α-cristobalite SiO2(101) with 4.9 single silanols per nm², recoil ejection of Si(OH) from the surface, kick along the outward normal to the group Si(OH) as a whole, which has 3 Si-O bonds to the surface and whose Si lies 1.59 Å below the highest atom, 1.63 nm² cell at 0 K by r2SCAN meta-GGA → mean length of its Si-O bonds to the surface (before the kick) 1.62 Å, Si-O bond length within the group (before the kick) 1.63 Å, O-H bond length within the group (before the kick) 0.97 Å, total Bader charge of the group before recoil 2.44 e, atoms-in-molecules (AIM) charge on the kicked Si before the impulse 3.23 e, average net atomic charge (Bader) per O atom bonded to it before the recoil is applied -1.62 e